Simulation summary

* InGaO3 (space group R3c), carriers: electrons: full matrix elements in PBEsol, on HSE06's bands full-matrix-element electron mobility 370 cm² V⁻¹ s⁻¹